Calculations on the elementary step CH₃C(C)CC(CH₃)CHO* + O* → CH₃C(C)CC(CH₃)CO* + OH* on Ru(101̄1) with optB88-vdW//rev-vdW-DF2 (remark: the same calculation in rev-vdW-DF2 missed its lab check; a lower path, on which other bonds change too, may exist) yield an E_act vs. separately adsorbed reactants of 1.50 eV. With RPBE//rev-vdW-DF2, we obtain for the reaction CH2CH(CH)O* + O* → CH2CH(C)O* + OH* on Mo(321) an E_act vs. separately adsorbed reactants of 1.36 eV. Calculations on the reaction Ir(CH2CHCH2)2* + O* → Ir(CH2CHCH2)* + CH2CH(CH2)O* on Ir(111) with optB88-vdW//rev-vdW-DF2 (remark: the same calculation in rev-vdW-DF2 missed its lab check; the barrier may be far too high, as the path may not begin at the reactant's lowest pose; only an estimate, as no saddle converged) yield an E_act vs. separately adsorbed reactants of 1.90 eV. With r²SCAN+rVV10//rev-vdW-DF2, we obtain for the elementary step Rh(CH₂CHCH₂)₃* + O* → Rh(CH₂CHCH₂)₂(CH₂CHCH)* + OH* on Rh(111) (remark: the same calculation in rev-vdW-DF2 missed its lab check; a lower path, on which other bonds change too, may exist; the slab's lower magnetic state isn't used) an E_act vs. separately adsorbed reactants of 0.81 eV. Calculations on the reaction (Cp)* + O* → cyclo[CCHCHCHCH]* + OH* on Co(0001) with optB88-vdW//rev-vdW-DF2 (remark: the same calculation in rev-vdW-DF2 missed its lab check) yield an E_act vs. separately adsorbed reactants of 1.45 eV. Calculations on the elementary step W(CO)₆* + O* → W(CO)₅* + CO₂* on W(110) with rev-vdW-DF2 (remark: this method missed its lab check; a lower minimum lies just before the saddle; DFT didn't follow the whole path) yield an E_act vs. separately adsorbed reactants of 0.05 eV. Calculations on the surface reaction RhCl(CO)₂(ads) + H(ads) → Rh(CO)₂(ads) + HCl(ads) on Al/Rh-terminated RhAl(110) with RPBE//rev-vdW-DF2 (remark: only an estimate, as no saddle converged) yield an E_act vs. separately adsorbed reactants of 1.42 eV. Calculations on the reaction Al(N(CH3)2)3* + TiCpCl3* → Al(N(CH3)2)3Cl* + TiCpCl2* on Al-terminated γ-TiAl(110) with r²SCAN+rVV10//rev-vdW-DF2 (remark: the same calculation in rev-vdW-DF2 missed its lab check; the energy of spin polarization is rev-vdW-DF2's; close to its periodic image, so may depend on the cell's size; may be too high, as its change with spin is borrowed; the slab's lower magnetic state isn't used) yield an E_act vs. separately adsorbed reactants of 0.55 eV. Calculations on the reaction ScCp2* + AlH3Cl* → ScHCp2* + AlH2Cl* on Al/Sc-terminated Al3Sc(111) with RPBE//rev-vdW-DF2 (remark: only an estimate, as no saddle converged) yield an E_act vs. separately adsorbed reactants of 0.18 eV.